Calculated properties

When Mn₂Pd₉Bi (P4/mmm) is calculated with r2SCAN with spin–orbit coupling, the orbital moment of Mn for c-axis magnetisation is 0.013 Bohr magnetons and the Mn orbital moment for magnetization along the a axis is 0.016 Bohr magnetons.
We ran r2SCAN with spin–orbit coupling on ilmenite-type MnSnO3 (R-3) and found that its MAE/V is -0.0021 MJ/m³ and its MAE is -0.0008 meV per magnetic atom.
When Mg₂CoPt₉ (P4/mmm) is calculated with r2SCAN with spin–orbit coupling, the MAE/V is 1.29 MJ/m³ and the MAE is 1.4 meV per magnetic atom.
When Hf₂ZrNiPt₂Al₃ (Amm2) is calculated with r2SCAN meta-GGA, the main component Vzz of the EFG tensor at Hf is 12.6 ×10²¹ V/m², the ηQ(Hf) is 0.62, the magnitude of CQ(Hf) is 1026 MHz and the highest pure quadrupole resonance frequency of hafnium is 211 MHz.
When La8IrZn2 (C2/m) is calculated with r2SCAN meta-GGA, the main component Vzz of the EFG tensor at Ir is 4.36 ×10²¹ V/m², the ηQ(Ir) is 0.95, the magnitude of CQ(Ir) is 86.1 MHz and the highest pure quadrupole resonance frequency of iridium is 49.1 MHz.
When holes in ScGaO₃ (P6₃/mmc) is calculated with r2SCAN with spin–orbit coupling, the maximum PF/τ at 300 K is 9.6 ×10¹⁰ W/(m K² s).
When Rb₂K₄AuO (P1) is calculated with r2SCAN meta-GGA, the main component Vzz of the EFG tensor at Au is 2.38 ×10²¹ V/m², the ηQ(Au) is 0.60, the magnitude of CQ(Au) is 31.5 MHz and the highest pure quadrupole resonance frequency of gold is 16.7 MHz.
We ran r2SCAN meta-GGA on Cs₂Ni₂US₄ (C2/m) and found that its main component Vzz of the EFG tensor at Cs is -11.8 ×10²¹ V/m², its ηQ(Cs) is 0.02, its magnitude of CQ(Cs) is 0.975 MHz, its highest pure quadrupole resonance frequency of cesium is 0.209 MHz, its main component Vzz of the EFG tensor at Ni is -2.88 ×10²¹ V/m² and its ηQ(Ni) is 0.48.
We ran r2SCAN meta-GGA on AuSnAs₂ (C2/m) and found that its main component Vzz of the EFG tensor at Au is -20.6 ×10²¹ V/m², its ηQ(Au) is 0.57, its magnitude of CQ(Au) is 273 MHz and its highest pure quadrupole resonance frequency of gold is 144 MHz.
We ran r2SCAN+rVV10 on InSbSe (Cm) and found that its one-dimensional rms displacement of In atoms at 298 K is 0.135 Å, its one-dimensional rms displacement of Sb atoms at 298 K is 0.163 Å and its one-dimensional rms displacement of Se atoms at 298 K is 0.131 Å.
When Mn₂Ni₉Te (P4/mmm) is calculated with r2SCAN with spin–orbit coupling, the orbital moment of Mn for c-axis magnetisation is 0.013 Bohr magnetons and the Mn orbital moment for magnetization along the a axis is 0.014 Bohr magnetons.
When CsHgZnCl₅ (C2/c) is calculated with r2SCAN+rVV10, the magnitude of CQ(Hg) is 227 MHz and the highest pure quadrupole resonance frequency of mercury is 121 MHz.
We ran r2SCAN+U on AgNi(SO4)2 (P-1) (at 300 K) and found that its median phonon MFP for thermal transport is 4.6 nm and its median phonon lifetime (heat-carrying modes) is 2.6 ps.
We ran r2SCAN with spin–orbit coupling on ScFe₃Si₂ (P6/mmm) and found that its orbital moment of Fe for c-axis magnetisation is 0.048 Bohr magnetons and its Fe orbital moment for magnetization along the a axis is 0.045 Bohr magnetons.
We ran r2SCAN meta-GGA on the 197Au nuclear gamma resonance (NGR) spectrum of La₂Au₆Ga₃ (R3̄c) and found that its quadrupole splitting ΔEQ of Au is 1.45 mm/s, its main component Vzz of the EFG tensor at Au is 12.2 ×10²¹ V/m² and its ηQ(Au) is 0.88.
We ran r2SCAN with spin–orbit coupling on NbCrFe (Imma) and found that its μ_orb of Nb (spins ∥ [203]) is 0.003 Bohr magnetons, its μ_orb of Cr (spins ∥ [203]) is -0.022 Bohr magnetons, its μ_orb of Fe (spins ∥ [203]) is 0.042 Bohr magnetons and its Fe orbital magnetic moment (spin quantization axis along b) is 0.042 Bohr magnetons.